- Sr3GeO5 (P-43m, #215): HSE06 ΔHf -2.56 eV/atom